Computed values

| compound | space group | case | functional | remark | result |
|---|---|---|---|---|---|
| gaseous TaCl2(OH) | - | name: dichloro(hydroxo)tantalum | ωB97M-V//ωB97X-D3(BJ) | a ground state's spin is unsure; spin-contaminated | ΔE<sub>relax</sub> of the anion (neutral geometry → rearranged minimum) -0.29 eV |
| 2H-WSe<sub>2</sub> | P6<sub>3</sub>/mmc | vacancy-oxygen pair (v<sub>W</sub>–O<sub>Se</sub>), 2H polytype, at the measured lattice, charge -3, Cs symmetry | DFT (r2SCAN) | - | mean separation of the defect's oxygen atom from 2 neighbouring tungsten atoms 1.950 Å; total spin moment m<sub>spin</sub> 1 μ_B |